First-principles data

DFT-PBEsol predicts that ordered CdS0.5Se0.5 (space group P3m1, No. 156) (ordered, space group P3m1, 17% unlike pairs) has a volume of 26.5 Å³/atom.
DFT-PBEsol predicts that TiW2NbSi4 (space group Pmm2) has a volume of 14.7 Å³/atom.
PET-OMAD-S (machine-learned potential) gives Ba3ZrTi2O9 (space group Pmm2, No. 25) (-2% uniaxial deformation along [001]) a volume of 13.3 Å³/atom.
DFT-PBEsol gives InBAlN3 (space group P3m1, No. 156) a volume of 10.5 Å³/atom.